Computed values

HSE gives a complex of germanium replacing aluminum and zinc replacing aluminum in sapphire (Al2O3) (charge +1, spin 1/2, about C1 symmetry, nucleus: O with 4 Al at 1.86 to 1.98 Å, 4.62 Å from the atom with the most spin) a l = 1 component of the spin population in the atom's PAW sphere of 0.025 electrons.

HSE predicts that Zn on Y's site in cubic Y2O3 (space group Ia-3) (charge +2, spin 3/2, on the Y site with 6 O at a mean 2.28 Å, about C3 symmetry, nucleus: O with 4 Y at 2.26 to 2.31 Å, 2.82 Å from the atom with the most spin, mean of 3 alike) (remark: a lower, rearranged state exists; the ground state is unsure) has a l = 1 component of the spin population in the atom's PAW sphere of 0.025 electrons.

HSE predicts that a complex of aluminum replacing gallium and boron replacing gallium in hexagonal GaN (charge +1, spin 1/2, about Cs symmetry, nucleus: N with 1 Al at 1.89 Å and 2 Ga at 1.94 Å, with the most spin) has a l = 1 component of the spin population in the atom's PAW sphere of 0.520 electrons.

HSE predicts that a complex of carbon replacing oxygen and magnesium replacing hafnium in baddeleyite-type HfO2 (charge 0, spin 1, on the O site with 3 Hf at a mean 2.08 Å, about C1 symmetry, nucleus: O with 4 Hf at 2.10 to 2.28 Å, 2.59 Å from the atom with the most spin) (remark: the ground state is unsure) has a l = 1 component of the spin population in the atom's PAW sphere of 0.026 electrons.

HSE gives a complex of fluorine replacing oxygen and phosphorus replacing silicon in zircon (ZrSiO4) (charge -1, spin 1/2, about C1 symmetry, nucleus: O with 1 P at 1.65 Å and 2 Zr at 2.18 to 2.24 Å, 4.21 Å from the atom with the most spin) (remark: this charge is never the stable one) a l = 1 component of the spin population in the atom's PAW sphere of 0.008 electrons.

HSE predicts that chromium replacing lanthanum in A-type La2O3 (charge -2, spin 5/2, about C1 symmetry, nucleus: O with 3 La at 2.35 to 2.36 Å and 1 Cr at 2.63 Å, 2.63 Å from the atom with the most spin) (remark: this charge is never the stable one; the ground state is unsure) has a l = 1 component of the spin population in the atom's PAW sphere of 0.005 electrons.

HSE predicts that indium replacing zirconium in monoclinic ZrO2 (space group P21/c, monoclinic) (charge 0, spin 1/2, about C1 symmetry, nucleus: O with 3 Zr at 2.10 to 2.17 Å and 1 O at 2.33 Å, 2.33 Å from the atom with the most spin) (remark: a lower, rearranged state exists) has a l = 1 component of the spin population in the atom's PAW sphere of 0.245 electrons.

HSE gives silver replacing silicon in α-quartz SiO2 (charge +1, spin 1, about C1 symmetry, nucleus: O with 1 Si at 1.70 Å and 1 Ag at 2.23 Å, with the most spin) (remark: a lower, rearranged state exists; may be spin-contaminated) a l = 1 component of the spin population in the atom's PAW sphere of 0.731 electrons.

HSE predicts that Be on Al's site next to Mg on Al's site in wurtzite AlN (space group P63mc) (charge -1, spin 1/2, about Cs symmetry, nucleus: N with 1 Be at 1.83 Å, 2 Al at 1.90 Å and 1 Mg at 2.20 Å, with the most spin) has a l = 1 component of the spin population in the atom's PAW sphere of 0.444 electrons.

HSE gives F on O's site next to Si on Hf's site in HfZrO4 (space group Pc) (polar orthorhombic phase, Hf and Zr in alternate (001) planes, charge 0, spin 1/2, on the O site with 2 Hf and 1 Zr at a mean 2.11 Å, about C1 symmetry, nucleus: O with 1 Si at 1.72 Å, 2 Zr at 2.28 to 2.30 Å and 1 Hf at 2.34 Å, 1.72 Å from the atom with the most spin) (remark: this charge is never the stable one) a l = 1 component of the spin population in the atom's PAW sphere of 0.035 electrons.

HSE predicts that cobalt replacing tin in rutile SnO2 (space group P42/mnm, tetragonal) (charge -1, spin 2, about D2h symmetry, nucleus: O with 3 Sn at 2.06 to 2.07 Å, 4.65 Å from the atom with the most spin, mean of 2 alike) has a l = 1 component of the spin population in the atom's PAW sphere of 0.007 electrons.

HSE gives a complex of beryllium replacing gallium and fluorine replacing oxygen in β-Ga2O3 (charge +1, spin 1/2, on the Ga site with 4 O at a mean 1.84 Å and the O site with 3 Ga at a mean 1.91 Å, about C1 symmetry, nucleus: O with 1 Be at 1.74 Å and 2 Ga at 1.93 to 2.13 Å, with the most spin) a l = 1 component of the spin population in the atom's PAW sphere of 0.623 electrons.